{"compound": "BiSb3Te6", "space_group": "R3m", "system": "-0.75% biaxial strain in the (0001) plane", "method": "PBE+D3(BJ)", "energy relative to the unstrained structure [meV/atom]": 0.759, "mean in-plane normal stress in the tension-positive convention [GPa]": -0.513}
{"compound": "Ta2LiNaO6", "space_group": "No. 225", "method": "GGA-PBEsol", "volume [Å³ per atom]": 12.2}
{"compound": "AgNaSe", "space_group": "No. 129", "method": "LDA", "remark": "doubtful", "single-crystal elastic constant C44 [GPa]": 17.28, "Poisson's ratio νH in the Hill approximation": 0.321, "longitudinal acoustic velocity (polycrystalline average) [km s⁻¹]": 3.545, "aggregate shear-wave velocity VS [km s⁻¹]": 1.821, "θD^el [K]": 223.0}
{"compound": "willemite-II silicon nitride", "method": "revPBE", "theoretical energy band gap [eV]": 3.94, "measured": "Si3N4 (amorphous): band gap 5.0 eV (approximate value)"}
{"compound": "Cs2Ge2Cl3Br3", "space_group": "No. 8", "system": "-1.2% biaxial strain in the (001) plane", "method": "SevenNet-0 (machine-learned potential)", "volume [Å³ per atom]": 36.9}
{"compound": "Al2Co", "space_group": "No. 164", "system": "at 8 GPa", "method": "EAM (force field)", "minimum optical phonon frequency ω_min at the Γ point (imaginary modes negative) [cm-1]": 192.8}
{"compound": "CoMgPt2O4", "space_group": "No. 10", "method": "LDA", "maximum local spin moment [μB]": 0.007}
{"compound": "ordered V3Ge0.5Si0.5", "space_group": "No. 200", "system": "-1.2% uniaxial strain along [001]", "method": "GGA-PBE", "density ρ [g/cc]": 6.401, "average nearest-neighbour interatomic distance [angstrom]": 2.381, "shortest Si–X distance (X in the first shell) [angstrom]": 2.613, "distance from Si to its farthest first-shell neighbor [angstrom]": 2.636, "mean lateral strain ε_lat [%]": 0.407}
{"compound": "Ti2HfBa3O9", "space_group": "No. 99", "method": "HSE", "theoretical direct band gap [eV]": 3.404}
{"compound": "AlCrTiC", "space_group": "No. 187", "system": "P3m1 order with 0% unlike pairs", "method": "GGA-PBE", "average DOS within approximately ±0.4 eV of the Fermi level [states/eV per atom]": 0.599}
{"compound": "NiCo3RuSi10", "space_group": "No. 44", "method": "WC", "average DOS within approximately ±0.4 eV of the Fermi level [states/eV per atom]": 0.362}
{"compound": "ordered Ge0.625Si0.375", "space_group": "No. 160", "method": "GGA-PBEsol", "unit cell dimension a [angstrom]": 3.939, "c [angstrom]": 38.58, "density ρ [g/cc]": 4.299, "average nearest-neighbour interatomic distance [angstrom]": 2.399}
{"compound": "TiSSe", "space_group": "P-6m2", "system": "on the lattice of MoSSe", "method": "r2SCAN+rVV10", "average DOS within approximately ±0.2 eV of the Fermi level [states/eV per atom]": 0.298}
{"compound": "H-phase Ti2SC", "method": "LDA", "average DOS within approximately ±0.2 eV of the Fermi level [states/eV per atom]": 0.248}
{"compound": "cobalt diantimonide", "space_group": "No. 205", "method": "r²SCAN", "remark": "doubtful: it includes the strain energy of another functional's geometry", "relative total energy (Pnnm phase taken as zero) [meV/atom]": 172.1}
{"compound": "ordered CdSe0.25Te0.75", "space_group": "No. 160", "method": "GGA-PBEsol", "directional harmonic mean hole mass ⟨1/mh*⟩⁻¹ [m0]": 0.114}
{"compound": "GaCI", "space_group": "P-3m1", "method": "LDA", "formation energy per atom [eV/atom]": 0.20}
{"compound": "PdNi3", "space_group": "No. 187", "method": "PET-OMat-S (machine-learned potential)", "single-crystal elastic constant C44 [GPa]": 47.42, "Poisson's ratio νH in the Hill approximation": 0.350, "longitudinal acoustic velocity (polycrystalline average) [km s⁻¹]": 5.311, "aggregate shear-wave velocity VS [km s⁻¹]": 2.554, "θD^el [K]": 372.0}
{"compound": "Li2HOI", "space_group": "Pnma", "system": "+5.4% shear strain between [100] and [010]", "method": "GGA-PBE", "remark": "without LO-TO splitting", "highest optical phonon frequency at Γ [cm-1]": 3565}
{"compound": "ZrNb2MoN4", "space_group": "P-3m1", "system": "+2% biaxial strain in the (11-20) plane, other dimensions held", "method": "GGA-PBEsol", "average nearest-neighbour interatomic distance [angstrom]": 2.224, "shortest Zr–X distance (X in the first shell) [angstrom]": 2.348, "distance from Zr to its farthest first-shell neighbor [angstrom]": 2.354}
{"compound": "PtSi", "space_group": "Fm-3m", "method": "rVV10", "average DOS within approximately ±0.2 eV of the Fermi level [states/eV per atom]": 0.453, "relative total energy (Pnma phase taken as zero) [meV/atom]": 300.8}
{"compound": "kyanite (Al2SiO5)", "space_group": "No. 2", "system": "+2% uniaxial strain along [001]", "method": "PET-MAD-S 1.6 (machine-learned potential)", "energy relative to the unstrained structure [meV/atom]": 3.346, "uniaxial stress (tension positive) [GPa]": 5.888}
{"compound": "AgCoAl", "space_group": "R3m", "method": "GGA-PBEsol", "theoretical energy band gap [eV]": 0.00}
{"compound": "1T-titanium diselenide", "method": "rev-vdW-DF2", "density ρ [g/cc]": 5.324, "average nearest-neighbour interatomic distance [angstrom]": 2.555, "unit cell dimension a [angstrom]": 3.520, "c [angstrom]": 5.980, "average distance from the Ti site to its 6 nearest neighbors [angstrom]": 2.555, "measured": "density 5.26 g/cm³ (hexagonal), a = 3.537, c = 6 Å (C6 (CdI2 type), 298 K)"}